Simulation summary

Q: What does derived from first-order quasi-harmonic phonons in HSE06 (with r2SCAN's k-mesh correction) give for Mg4V6N12Te (I-43m, No. 217)?
A: The thermoelastic relaxation strength at 300 K (HSE06) is 1.51 parts per thousand.

Task: estimate the derived from first-order quasi-harmonic phonons in HSE06 (with r2SCAN's k-mesh correction) result for Zn3BeSi2O8 (R3, No. 146).
Answer: thermoelastic relaxation strength at 300 K (HSE06) 0.73 parts per thousand

Task: estimate the derived from first-order quasi-harmonic phonons in HSE06 (with r2SCAN's k-mesh correction) result for thortveitite (scandium pyrosilicate) (C2/m, No. 12).
Answer: thermoelastic relaxation strength at 300 K (HSE06) 1.50 parts per thousand

Q: What does derived from first-order quasi-harmonic phonons in HSE06 (with r2SCAN's k-mesh correction) give for Zn3WN4 (Pmn21)?
A: The thermoelastic relaxation strength at 300 K (HSE06) is 4.93 parts per thousand.

Q: What does derived from first-order quasi-harmonic phonons in HSE06 (with r2SCAN's k-mesh correction) give for delafossite copper scandium oxide (R-3m, No. 166)?
A: The thermoelastic relaxation strength at 300 K (HSE06) is 3.47 parts per thousand.